Computed values

Q: What does LDA give for LaAs3O8 (Cm) (remark: doubtful: it includes the strain energy of another functional's geometry)?
A: The energy of formation is -1.72 eV per atom.

Task: estimate the revPBE result for Re2AuGa (#123).
Answer: energy of formation 0.52 eV per atom